Simulation summary

With r²SCAN, we obtain for tetragonal Pt3CuBe2 in P4/mmm a states at Fermi level with spin-orbit coupling of 0.25 per eV per atom and a cohesive energy with spin-orbit coupling of 5.08 eV/atom. With r²SCAN, we obtain for monoclinic TiTaNb3 in C2/m a calculated band gap of 0.00 eV. With r2SCAN+U shifted to the HSE06 gap, we obtain for Ca2U2O7 in P-1 an onset of direct absorption at 1 per μm of 3.43 eV, a calculated onset above band gap of 0.61 eV, an onset of direct absorption at 10 per μm of 5.33 eV, a direct absorption at 589 nm of 0.00 per μm and an efficiency of an ideal solar cell 0.5 μm thick by direct absorption of 1.9 %. Calculations on monoclinic K2NiCl2F2 in C2/m with r2SCAN+U yield a mean electron effective mass of 5.70 electron masses. Calculations on orthorhombic Sc2ZrZn5 in Amm2 with r²SCAN yield a permittivity at 633 nm (ε1) of -2.9 and a permittivity at 633 nm (ε2) of 18. Calculations on monoclinic LiEuGdS3 in C2/m with r²SCAN yield a volume of 22.2 Å³ per atom. With r²SCAN, we obtain for La3Au4Zn4 in Immm a colour CIELAB (L*) of 82, a colour CIELAB (a*) of 1, a colour CIELAB (b*) of 6 and a colour CIELAB (C*) of 6. Calculations on monoclinic BaF4 in P2_1/m with r²SCAN yield an elastic constant (C11) of 114 GPa, an elastic constant (C12) of 45.9 GPa, an elastic constant (C13) of 66.0 GPa, an elastic constant (C22) of 93.5 GPa, an elastic constant (C23) of 34.7 GPa and an elastic constant (C33) of 101 GPa.